Simulation summary

gaseous TaMeCl2, name: dichloro(methyl)tantalum
functional: ωB97M-V without VV10//ωB97X-D3(BJ)
remark: not checked against measurements; a ground state's spin is unsure
average static electronic dipole polarizability: 13.0 Å3

gaseous iPr-fmd, name: the neutral radical of the N,N'-diisopropylformamidinato ligand
functional: PBE0-D3(BJ)//ωB97X-D3(BJ)
remark: this method's mean absolute error is over its lab check's limit
adiabatic electron affinity EA_ad: 1.87 eV